{"compound": "ordered GeZr0.5Ti0.5O3", "space_group": "Pm", "method": "DFT (PBEsol)", "harmonic average of the effective mass of holes over crystal directions [mₑ]": 1.435}
{"compound": "TlAlF6", "space_group": "R-3", "method": "TASK", "remark": "doubtful", "harmonic average of the effective mass of holes over crystal directions [mₑ]": 2.785}
{"compound": "C3H5N3O8", "space_group": "Cmc21", "system": "at 8 GPa", "method": "vdW-DF3-opt2", "harmonic average of the effective mass of holes over crystal directions [mₑ]": 4.076}
{"compound": "RbLa2TlSe4", "space_group": "P-6m2", "method": "DFT (PBEsol)", "harmonic average of the effective mass of holes over crystal directions [mₑ]": 0.942}